[HSE12] Ti2B3 (C2/c), Al substituting for B (site 3 of 3), 1 in 30: near-Fermi-level density of states (DOS, window half-width ≈ 0.4 eV) = 0.192 states/eV per atom
[HSE06+D3(BJ)] TaHf₂S₅Te (P3m1, #156), hafnium-site niobium (NbHf) (6-fold site), 1 of 8 replaced: near-Fermi-level density of states (DOS, window half-width ≈ 0.4 eV) = 0.326 states/eV per atom
[MACE-MPA-0 (machine-learned potential)] Ag2GeS3 (Cc): minimum optical phonon frequency ω_min at the Γ point (imaginary modes negative) = 30.74 cm-1
[r²SCAN] Ga₄In₂N₅As (P3, #143), neutral missing nitrogen atom (VN) (next to 3 Ga and 1 In), 36 atoms/cell (remark: doubtful): M_tot per cell = 0.482 Bohr magnetons, largest local magnetic moment (spin contribution) = 0.027 Bohr magnetons
[GGA-PBEsol] Ca3Ni6Cu2Al (C2/m), neutral Ca vacancy (16-fold site), 36-atom cell, from the pure elements: formation enthalpy = 2.26 eV
[BEEF-vdW] ScMnGe (P4/nmm), (001) surface, 13.4 Å film: magnetic moment = 0.71 Bohr magnetons per atom
[rev-vdW-DF2] CaZnIn5 (P4/mmm), Y substituting for Ca, 1 in 4: near-Fermi-level density of states (DOS, window half-width ≈ 0.4 eV) = 0.410 states/eV per atom
[HSE06@PBE] GaInSe₂ (P3m1, #156), free-standing 2D crystal, N = 3 layers (remark: doubtful): conduction band minimum below the vacuum level = 4.17 eV
[r²SCAN+rVV10] CoI₃ (R-3, #148), free-standing 2D crystal, N = 3 layers: cleavage energy E_cl = 0.26 J/m²
[r²SCAN] ZnAgPd₂ (P4/mmm, #123), neutral silver-on-palladium antisite (AgPd), 32 atoms/cell: near-Fermi-level density of states (DOS, window half-width ≈ 0.4 eV) = 0.237 states/eV per atom
[HSE] Al₂B₂P₃Sb (R3m, #160), neutral phosphorus-on-aluminum antisite (PAl) (3-fold site), 32 atoms/cell: calculated energy of the lowest unoccupied state relative to the highest occupied state = 0.000 eV
[r²SCAN+rVV10] LiNbO3-type TiMgO₃, titanium-site tellurium (TeTi), 1 of 8 replaced: calculated largest eigenvalue gap in the neighborhood of the Fermi level = 2.093 eV, calculated energy of the lowest unoccupied state relative to the highest occupied state = 2.093 eV; vs experiment: undoped TiMgO3 (geikielite, R-3): band gap = 3.7 eV